HSE predicts that the Nb_Zr-F_O complex in baddeleyite (ZrO2) (charge +1, spin 1/2, on the O site with 3 Zr at a mean 2.09 Å, about C1 symmetry, nucleus: Nb with 6 O at 1.99 to 2.22 Å and 1 F at 2.23 Å, part of the defect and with the most spin) (remark: transition-metal guests' couplings missed their lab check; the orbital term is left out, and may be large) has a dipolar ⁹³Nb hyperfine coupling T (A∥ = A_iso + 2T) of -110 MHz.